Computed values

TiCoAl<sub>4</sub> [Amm2, no. 38], V<sub>Co</sub><sup>×</sup> center, 36-atom supercell by HISS => density of states within about 0.4 eV of the Fermi energy 0.357 states/eV per atom
LaAg<sub>3</sub>Zn<sub>2</sub> [P6/mmm, no. 191], V<sub>Ag</sub><sup>×</sup> center, 36-atom supercell by DFT (PBEsol) => density of states within about 0.4 eV of the Fermi energy 0.579 states/eV per atom